DFT results

reduced-density amorphous InGaZnO4 (ρ = 5.53 g cm⁻³), O atom (bonded to 1 In, 1 Ga and 1 Zn; to 2 In, 1 Ga and 1 Zn without the defect; 1.54 Å from the defect) at an O vacancy holding one H (charge +1; as H on metal; the missing O was bonded to 1 In and 2 Zn; nearest metals Zn at 1.5 Å, Zn at 1.6 Å, In at 2.5 Å, Ga at 2.9 Å and Zn at 3.4 Å)
functional: HSE06 on r2SCAN geometries
remark: such values missed their lab check; a learned potential made the glass
¹⁷O QCC (C_Q): 5.70 MHz